According to r²SCAN, MoVTiN3 (space group P3m1, #156) (at 4.5 GPa) has a density of electronic states g(E) within roughly 0.2 eV on either side of the Fermi level of 0.495 states/eV per atom.
According to GGA-PBEsol, Sn6In2AgAu (space group C2, #5) (using the AuCuIn2Sn6 cell parameters) (remark: doubtful) has a density of electronic states g(E) within roughly 0.2 eV on either side of the Fermi level of 0.409 states/eV per atom.
According to PW91, TaW2 (space group Fmmm) (+2.4% uniaxial strain along [001]) has a density of electronic states g(E) within roughly 0.2 eV on either side of the Fermi level of 0.445 states/eV per atom and a ⟨v_F⟩ of 7.945 10⁵ m/s.
At the WC level, CsB2C6 (space group Amm2) (+0.8% uniaxial strain along [010]) (remark: doubtful: the k-mesh, or the interpolation on it, may be too coarse) shows a density of electronic states g(E) within roughly 0.2 eV on either side of the Fermi level of 0.235 states/eV per atom.
At the WC level, ThCr2Si2-type Ir2YSi2 shows a density of electronic states g(E) within roughly 0.2 eV on either side of the Fermi level of 0.337 states/eV per atom.
According to GGA-PBE, half-Heusler LuPtBi (space group F-43m) has a density of electronic states g(E) within roughly 0.2 eV on either side of the Fermi level of 0.062 states/eV per atom.
According to r2SCAN+rVV10, ScTaAs2Cl2 (space group P2/m) has a density of electronic states g(E) within roughly 0.2 eV on either side of the Fermi level of 0.366 states/eV per atom.
According to GGA-PBE, Al2Ni4MoNb (space group P4/mmm, #123) has a density of electronic states g(E) within roughly 0.2 eV on either side of the Fermi level of 0.601 states/eV per atom.
According to LAK, NbTi4N5 (space group C2/m, #12) (-1% equibiaxial strain in (010)) has a density of electronic states g(E) within roughly 0.2 eV on either side of the Fermi level of 0.399 states/eV per atom.
At the PBE+D3(BJ) level, TiPtTe4 (space group P2/m) (at 2 GPa) shows a density of electronic states g(E) within roughly 0.2 eV on either side of the Fermi level of 0.595 states/eV per atom, a DOS spin polarization near E_F of 15.22 % and a maximum local spin moment of 0.151 Bohr magnetons.
According to r²SCAN, Ni2GeSi (space group P21, #4) has a density of electronic states g(E) within roughly 0.2 eV on either side of the Fermi level of 0.334 states/eV per atom.
According to optB86b-vdW, Sn2CoZnS4 (space group P4/mmm) (on the lattice of Pb2CoZnS4) has a density of electronic states g(E) within roughly 0.2 eV on either side of the Fermi level of 0.574 states/eV per atom and a DOS spin polarization near E_F of -73.05 %.
According to GGA-PBE, FeZn3C4 (space group Immm) (at 12 GPa) has a density of electronic states g(E) within roughly 0.2 eV on either side of the Fermi level of 0.287 states/eV per atom.
According to r²SCAN, Ba2TaTiO6 (space group P4/mmm) has a density of electronic states g(E) within roughly 0.2 eV on either side of the Fermi level of 0.229 states/eV per atom.
At the revPBE level, TiWO4 (space group Cmmm) (-1.2% biaxial strain in the (001) plane) shows a density of electronic states g(E) within roughly 0.2 eV on either side of the Fermi level of 0.633 states/eV per atom.
According to GGA-PBEsol, SnTaS3Se (space group P3m1, #156) has a density of electronic states g(E) within roughly 0.2 eV on either side of the Fermi level of 0.353 states/eV per atom.
At the r²SCAN level, SiGe (space group P63/mmc, #194) shows a density of electronic states g(E) within roughly 0.2 eV on either side of the Fermi level of 0.346 states/eV per atom.
According to GGA-PBE, K2Mn2PAs (space group P4mm) has a density of electronic states g(E) within roughly 0.2 eV on either side of the Fermi level of 0.347 states/eV per atom and a maximum local spin moment of 3.293 Bohr magnetons.
At the GGA-PBE level, TaRuPb2O6 (space group Pmm2, #25) shows a density of electronic states g(E) within roughly 0.2 eV on either side of the Fermi level of 0.271 states/eV per atom, a DOS spin polarization near E_F of -55.34 % and a maximum local spin moment of 0.568 Bohr magnetons.
At the revTPSS level, NbTiSr2O6 (space group P4/mmm, #123) shows a density of electronic states g(E) within roughly 0.2 eV on either side of the Fermi level of 0.194 states/eV per atom.
At the PBE+D2 level, YCl (space group R-3m, #166) shows a density of electronic states g(E) within roughly 0.2 eV on either side of the Fermi level of 1.599 states/eV per atom and a ⟨v_F⟩ of 0.873 10⁵ m/s.
According to AM05, Cd2BaS3 (space group Cmmm, #65) has a density of electronic states g(E) within roughly 0.2 eV on either side of the Fermi level of 0.086 states/eV per atom.
According to LDA, InAg (space group R-3m, #166) (ε_biax = +3% in the (0001) plane, all other strains zero) has a density of electronic states g(E) within roughly 0.2 eV on either side of the Fermi level of 0.366 states/eV per atom and a ⟨v_F⟩ of 11.65 10⁵ m/s.
According to GGA-PBEsol, KNi2Se2 (space group I4/mmm) (-2% biaxial strain in the (001) plane) has a density of electronic states g(E) within roughly 0.2 eV on either side of the Fermi level of 1.144 states/eV per atom, a strain energy of 3.400 meV atom⁻¹ and an average in-plane normal stress (+ tensile, − compressive) of -1.411 GPa.